HfZrTi2O8 (P422), -1.5% uniaxial strain along [110] by PBEsol → energy relative to the unstrained structure 1.442 meV/atom, uniaxial stress (tension positive) -2.799 GPa
intermetallic RuCuAl₂ (Amm2), -3% biaxial strain in (001), no Poisson relaxation by PET-OMat-S (machine-learned potential) → energy relative to the unstrained structure 28.56 meV/atom, mean in-plane stress σ∥ (positive = tensile) -12.17 GPa
strontium ruthenium niobium oxide (Sr₂RuNbO₆) (I4/m), -3% [110] uniaxial strain by MACE-MPA-0 (machine-learned potential) → energy relative to the unstrained structure 6.954 meV/atom, uniaxial stress (tension positive) -6.015 GPa
BaO₆SnSrZr (F4̄3m), +1.5% [001] uniaxial strain by PET-OMat-S (machine-learned potential) → energy relative to the unstrained structure 2.259 meV/atom, uniaxial stress (tension positive) 3.256 GPa
indium aluminum oxide (InAlO₃) (P6₃/mmc), biaxially strained by -2% in the (0001) plane by MACE-MPA-0 (machine-learned potential) → energy relative to the unstrained structure 9.343 meV/atom, mean in-plane stress σ∥ (positive = tensile) -6.910 GPa
rock-salt PbTe (Fm-3m), +1% biaxial strain in the (001) plane, other dimensions held by PET-OMat-S (machine-learned potential) → energy relative to the unstrained structure 2.202 meV/atom, mean in-plane stress σ∥ (positive = tensile) 0.969 GPa
intermetallic RuFe₆ (C2/m), +1.5% [010] uniaxial strain by PET-OMat-S (machine-learned potential) → energy relative to the unstrained structure 1.670 meV/atom, uniaxial stress (tension positive) 2.998 GPa
SnGeSb4Te8 (Cm), -1.5% biaxial strain in the (100) plane, other dimensions held by PBE+D3(BJ) → energy relative to the unstrained structure 5.009 meV/atom, mean in-plane stress σ∥ (positive = tensile) -1.758 GPa